compound & space group & system & functional & remark & energy of substitution [eV] \\
\hline
CrFeIr₂ & Pmm2 & tungsten dopant on a chromium site, substituted fraction x = 1/8 & SevenNet-0 (machine-learned potential) & - & -0.4 \\
NiCu3O6 & Cmmm & Cl substituting for O (4-fold site), 1 in 18 & HSE06 & doubtful: it includes the strain energy of another functional's geometry & 0.8 \\
kesterite-type CZTS & - & bismuth dopant on a copper site (site 1 of 2), substituted fraction x = 1/10 & BEEF-vdW & - & 2.3 \\
Sr₂ZnO₃ & Immm & phosphorus dopant on an oxygen site (next to 1 Zn), substituted fraction x = 1/15 & BLYP+D3 & doubtful: it includes the strain energy of another functional's geometry & 5.5 \\
cubic perovskite strontium metasilicate & - & sodium dopant on a strontium site, substituted fraction x = 1/8 & PBEsol & - & 4.1 \\
Ca₄InSb & P4/mmm & phosphorus dopant on an antimony site, substituted fraction x = 1/4 & r2SCAN+D3(BJ)-ATM & - & 0.2 \\
ordered MgSe₀.₅Te₀.₅ & Cm & copper dopant on a magnesium site (site 4 of 4), substituted fraction x = 1/16 & HSE06 & - & 3.0 \\
titanium disilicide (TiSi₂) & P3₂12 & tantalum dopant on a titanium site, substituted fraction x = 1/9 & LDA & doubtful: it includes the strain energy of another functional's geometry & 0.1 \\
TaPt₂Se₆ & P-3m1 & bismuth dopant on a tantalum site, substituted fraction x = 1/4 & r2SCAN+D3(BJ) & - & 1.8 \\
Cu3AsTe4 & Pmn21 & Sb substituting for As, 1 in 4 & PET-MAD-S 1.6 (machine-learned potential) & - & -0.1 \\
LiInSi₂O₆ pyroxene & - & lead dopant on an indium site, substituted fraction x = 1/4 & PBEsol & - & 2.6 \\
trirutile MgBi₂O₆ & - & molybdenum dopant on a magnesium site, substituted fraction x = 1/4 & r2SCAN & - & -0.2 \\